Simulation summary

[r²SCAN] Cu2HgO4 (I41/a), Ag_Hg, on 1 of 4 sublattice sites: lattice constant a = 5.699 Å, cell length c = 9.461 Å, mean dopant-site bond length (CN = 8) = 2.417 Å, change in average atomic volume = -0.990 %
[r²SCAN] MoPd6Al (P4/mmm), Ta_Mo, on 1 of 4 sublattice sites: lattice constant a = 3.895 Å, cell length c = 7.786 Å, mean dopant-site bond length (CN = 12) = 2.748 Å, change in average atomic volume = 0.305 %
[r²SCAN] LaCo4B4 (P42/n): lattice constant a = 7.090 Å, cell length c = 3.765 Å [observed: a = 7.151, c = 3.811 Å (298 K)]
[r²SCAN] Sc3Rh (Pnma), Ti_Sc (12-fold site), on 1 of 24 sublattice sites: lattice constant a = 6.575 Å, unit-cell parameter b = 8.456 Å, cell length c = 6.077 Å, mean dopant-site bond length (CN = 2) = 2.495 Å, change in average atomic volume = -1.022 %